With linear response in r2SCAN, we obtain for trigonal TiV<sub>2</sub>C<sub>3</sub> in P-3m1 (spin-orbit: if heavy) a λ<sub>ep</sub> (r2SCAN, with any SOC correction) of 0.81.
Calculations on trigonal AgO<sub>2</sub> in P-3m1 with r2SCAN+rVV10 yield a current spin polarization P (majority minus minority) of 0.00 %, an rms Fermi velocity of 2.97 10⁵ m/s, a minimum directional plasma frequency of 1.40 eV, a ρ × λ of 18.8 10⁻¹⁶ Ω m², a resistivity–mean free path product along the most favorable axis of 14.1 10⁻¹⁶ Ω m² and a ρλ figure of merit along the least favorable axis of 56.9 10⁻¹⁶ Ω m².
Calculations on tetragonal CoNi<sub>4</sub>Si<sub>10</sub> in I4/m with r²SCAN yield a ρ of 4.98 g/cm^3, a decomposition energy (negative if stable) of 1 meV/atom, a cohesive energy per atom of 5.06 eV/atom and a D(E<sub>F</sub>) of 0.18 per eV per atom.
With DD-r2SCANH with spin-orbit coupling, we obtain for rhombohedral KGeB<sub>3</sub> in R-3m a calculated band gap of 3.29 eV.
Calculations on rhombohedral PbTiO<sub>3</sub> (lead titanium oxide) in R3m with r2SCANh yield a calculated E<sub>g</sub>^dir of 3.46 eV, a calculated E<sub>g</sub>^SOC of 3.30 eV, a ρ of 8.09 g/cm^3 and a decomposition energy (negative if stable) of 13 meV/atom. Experimentally, PbTiO3 (P4mm) has a density of 7.9 g/cm³ (single crystal).
With r2SCAN+rVV10, we obtain for monoclinic NaCa<sub>2</sub>Lu<sub>2</sub>AsSe<sub>2</sub>S<sub>2</sub> in C2/m an elastic shear modulus of 43 GPa and an E-modulus of 106 GPa.
With r²SCAN, we obtain for AlAsO4 in Cmmm (temperature: 300) a phonon thermal conductivity κ<sub>ph</sub> in the direction where it is highest, from the Boltzmann equation with r2SCAN at 300 K of 69.15 W/(m K), an isotopically pure average lattice thermal conductivity at 300 K (r2SCAN, BTE) of 49.08 W/(m K), a Γ<sub>4ph</sub>/Γ<sub>total</sub> of heat-carrying phonons at 300 K (r2SCAN, BTE) of 3.3 %, a cutoff MFP giving half of the total lattice thermal conductivity at 300 K by the BTE with the r2SCAN meta-GGA of 67.0 nm, a r2SCAN phonon thermal conductivity in the a direction at 300 K from Boltzmann transport theory of 25.68 W/(m K) and a b-axis lattice thermal conductivity at 300 K from the Boltzmann transport equation with r2SCAN of 52.11 W/(m K).
Calculations on Sc2Si2O7 in P-1 with r2SCAN+rVV10 yield a ΔE<sub>f</sub> of -3.42 eV/atom.
With r²SCAN, we obtain for tetragonal TiTa in P4/nmm an elastic shear modulus of 43 GPa and an E-modulus of 116 GPa.
With HSEsol, we obtain for cubic La<sub>3</sub>Cu<sub>3</sub>Bi<sub>4</sub> in I-43d a calculated band gap of 0.51 eV.
With r²SCAN, we obtain for rhombohedral ZnGa<sub>2</sub>N<sub>2</sub> in R-3m a ΔE<sub>f</sub> of -0.17 eV/atom.
Calculations on triclinic AgGa<sub>2</sub>Si<sub>2</sub>AsP<sub>4</sub> in P1 with r²SCAN yield a net spin moment of 0.00 μB per atom.
With r²SCAN, we obtain for monoclinic Pt<sub>6</sub>Si<sub>5</sub> (001) in P2<sub>1</sub>/m a specific surface energy of 1.56 J m⁻².
With PBEsol, we obtain for hexagonal BaPd<sub>3</sub>Ge<sub>2</sub> in P6/mmm a ρ of 8.67 g/cm^3, a decomposition energy (negative if stable) of 55 meV/atom and a D(E<sub>F</sub>) of 0.73 per eV per atom.
With r2SCAN+rVV10, we obtain for cubic NaLaAuBi in F-43m a ΔE<sub>f</sub> of -0.76 eV/atom.
Calculations on rhombohedral As<sub>2</sub>S<sub>3</sub> (diarsenic trisulfide) in R-3m with r2SCAN+rVV10 yield an elastic shear modulus of 27 GPa and an E-modulus of 67 GPa. Experimentally, As2S3 (amorphous, glass) has a shear modulus of 6.48 GPa and a Young's modulus of 15.85 GPa.
With HSE06, we obtain for monoclinic Sr<sub>4</sub>Sb<sub>2</sub>Se in Cc (carriers: both) a HSE06 conduction-band effective mass in the light-mass direction of 0.27 m_e, a HSE06 conduction-band effective mass in the heavy-mass direction of 0.73 m_e, an assured DOS mass m<sub>d</sub>* for electrons from HSE06 of 0.31 m_e, a N<sub>v</sub>*K* (electrons, HSE06) of 0.9, an assured N<sub>v</sub>*K* for electrons (HSE06) of 0.9 and a HSE06 minimum direct CB1–CB2 splitting near the CBM of 0.13 eV.
With r²SCAN, we obtain for hexagonal Cu<sub>3</sub>Ge<sub>2</sub>Sb in P6<sub>3</sub>/mmc a volume of 16.7 Å³ per atom.
With r2SCAN+U, we obtain for tetragonal Er<sub>2</sub>Mo<sub>2</sub>O<sub>7</sub> in I4<sub>1</sub>/a a ρ of 7.93 g/cm^3 and a decomposition energy (negative if stable) of -17 meV/atom.
Calculations on monoclinic Be<sub>3</sub>Ge<sub>2</sub>O<sub>7</sub> (103) in P2<sub>1</sub> with r²SCAN yield a specific surface energy of 0.70 J m⁻².
Calculations on rhombohedral Sc<sub>3</sub>Se<sub>4</sub> in R-3m (spin-orbit: if heavy) with r²SCAN yield a phonon-limited resistivity at 300 K along the most conductive direction (r2SCAN, with any spin-orbit correction) of 81.64 μΩ-cm, a resistivity anisotropy ρ<sub>max</sub>/ρ<sub>min</sub> (r2SCAN, with any spin-orbit correction) of 34.49, a phonon-limited electrical resistivity at 77 K from the Ziman formula of 19.65 μΩ-cm, a relative increase in electron-phonon resistivity with temperature at 300 K in r²SCAN (spin-orbit correction included, if any) of 0.359 % per K, a τ<sub>Drude</sub> (300 K, r2SCAN, SOC-corrected where applicable) of 7.3 fs and a ħω_p (r2SCAN, incl. any SOC correction) of 2.35 eV.
With r²SCAN, we obtain for trigonal ScAlTeO<sub>6</sub> in P321 a net spin moment of 0.00 μB per atom.
With r²SCAN, we obtain for the (111) surface of Rb2CdZn2GeTe6 in C2/c (remark: perhaps lowered by a distortion) a specific surface energy of 0.28 J m⁻².
With PBEsol, we obtain for the (212) surface of HfZn2Al in P4/mmm a specific surface energy of 2.06 J m⁻².